Simulation summary

Q: What does r2SCAN give for Co on the Hf site (Co_Hf) in m-hafnia (lowest-energy configuration for each charge state) (remark: the supercell may bias an open shell's anisotropy; not checked against measurements)?
A: The slope of the formation energy with tensile biaxial strain in the (001) plane (charge -2, Fermi level at the valence band top) is -56 meV/% and the slope of the formation energy with tensile strain under uniaxial stress along [100] (charge -2, Fermi level at the valence band top) is -92 meV/%.

Task: estimate the r2SCAN result for Hg on Al's site in alpha-Al2O3 in R-3c (in its lowest form at each charge) (remark: the supercell may bias an open shell's anisotropy; not checked against measurements).
Answer: slope of the formation energy with tensile biaxial strain in the (001) plane (charge 0) -371 meV/%, slope of the formation energy with tensile strain under uniaxial stress along [100] (charge 0, minimum over orientations) -159 meV/% and slope of the formation energy with tensile strain under uniaxial stress along [100] (charge 0, maximum over orientations) -107 meV/%

Task: estimate the HSE06 result for a N–Li defect pair (N_O–Li_Zn) in monoclinic IGZO (InGaZnO4) in P2/m (cation-ordered phase, lowest-total-energy configuration at each defect charge) (remark: the supercell may bias an open shell's anisotropy; not checked against measurements).
Answer: slope of the formation energy with tensile biaxial strain in the (001) plane (charge +3, Fermi level at the valence band top) -20 meV/% and slope of the formation energy with tensile strain under uniaxial stress along [100] (charge +3, Fermi level at the valence band top) -51 meV/%